DD-PBE0 on HSE06 geometries predicts that an yttrium-for-hafnium substitution neighboring a nitrogen-for-oxygen substitution (Y_Hf–N_O) in monoclinic hafnia (charge -1, spin 1/2, on the O site with 4 Hf at a mean 2.20 Å, about C1 symmetry, nucleus: Hf with 6 O at 2.04 to 2.30 Å and 1 N at 2.15 Å, 2.15 Å from the atom with the most spin) (remark: this charge is never the stable one; the isotropic part lacks core polarization) has a ¹⁷⁷Hf Fermi contact hyperfine interaction of -16.4 MHz and a dipolar ¹⁷⁷Hf hyperfine coupling constant T (A∥ = a_iso + 2T) of 0.90 MHz.